Computed values

- SrPdAl3 (space group I4mm): r²SCAN resistivity from phonons at 300 K (in the basal plane) 13.78 μΩ cm, resistivity from phonons at 300 K (along c) 14.03 μΩ cm, electron-phonon coupling constant λ 0.366, electrons' mean free path at 300 K 9.787 nm
- tetragonal LaMg$_2$Ag$_4$ (space group I4/mmm, tetragonal), at the lattice parameters of SrMg$_2$Ag$_4$: r²SCAN resistivity from phonons at 300 K (in the basal plane) 22.18 μΩ cm, resistivity from phonons at 300 K (along c) 19.17 μΩ cm, electron-phonon coupling constant λ 0.443, electrons' mean free path at 300 K 7.031 nm
- tetragonal TiIn (space group P4/mmm, tetragonal), at the lattice parameters of TiAl: r²SCAN resistivity from phonons at 300 K (in the basal plane) 7.471 μΩ cm, resistivity from phonons at 300 K (along c) 19.99 μΩ cm, electron-phonon coupling constant λ 0.198, electrons' mean free path at 300 K 12.63 nm
- hexagonal Sc$_3$IrGa$_2$Al$_3$ (space group P-62m, hexagonal): r²SCAN resistivity from phonons at 300 K (in the basal plane) 29.72 μΩ cm, resistivity from phonons at 300 K (along c) 22.52 μΩ cm, electron-phonon coupling constant λ 0.240, electrons' mean free path at 300 K 10.33 nm